Compound & Space group & Case & Theory & Result \\
\hline
VPS3 & P-31m & orbitals: P S V & r2SCAN+rVV10 & share of V d at the top of a free layer's filled states 82 %; share of P s at the bottom of a free layer's empty states 7 %; share of P p at the bottom of a free layer's empty states 28 %; share of S s at the bottom of a free layer's empty states 8 %; share of S p at the bottom of a free layer's empty states 20 %; share of V s at the bottom of a free layer's empty states 0.0 % \\
VNBr2 & C2/m & orbitals: Br N V & r2SCAN+rVV10 & share of V d at the top of a free layer's filled states 82 %; share of Br s at the bottom of a free layer's empty states 0.0 %; share of Br p at the bottom of a free layer's empty states 3 %; share of N s at the bottom of a free layer's empty states 0.0 %; share of N p at the bottom of a free layer's empty states 42 %; share of V s at the bottom of a free layer's empty states 0.0 % \\